the gas-phase protolysis SiH3N(CH3)2 + (CH3)2NNH2 → SiH3NHN(CH3)2 + HN(CH3)2 was studied in r2SCAN-D4//ωB97X-D3(BJ) (remark: the same calculation in ωB97M-V missed its lab check on activation energies), where its activation enthalpy at 298 K relative to the separated reactants on the singlet surface equals 77.4 kJ mol⁻¹.
Within optB86b-vdW, a bilayer of GaSe-type GaInS2 (S-Ga-In-S from the bottom) on SnSe2 in AbC AbbA stacking (sites lettered from the bottom, anions in capitals, strained to a common lattice) (remark: not checked against measurements) is found to have a valence band edge referenced to the upper vacuum level of -6.240 eV and a conduction band minimum relative to the top vacuum level of -5.584 eV.
Within r2SCAN, a Ga atom (bonded to 5 O; 2.99 Å from the defect) at interstitial H (charge +1; as a hydroxyl; nearest metals Ga at 2.4 Å, Ga at 2.5 Å, In at 2.7 Å, Ga at 2.9 Å and Ga at 3.0 Å) in In-Ga-Zn oxide (amorphous, 2:3:1 metal atomic ratio) (remark: not checked against measurements; a learned potential made the glass; without the cell's charged background, about 0.2 eV higher per unit of positive charge; with the core hole its sign may differ) is found to have a Ga 1s XPS binding energy shift (initial-state approximation) referenced to the mean of all Ga sites in the defect-free film of 0.19 eV and a defect-induced initial-state shift in the Ga 1s binding energy of the same atom of 0.10 eV.
A F interstitial defect neighboring a Nb dopant on a Zr site (F_i–Nb_Zr) in monoclinic ZrO2 (charge -1, spin 1/2, about C1 symmetry, nucleus: F with 3 Zr at 2.19 to 2.40 Å and 4 O at 2.29 to 2.45 Å, part of the defect, 3.31 Å from the atom with the most spin) was studied in PBEsol on HSE06 geometries, where its ∫(ρ↑ − ρ↓) dV over the atom's Voronoi cell equals 0.005 electrons.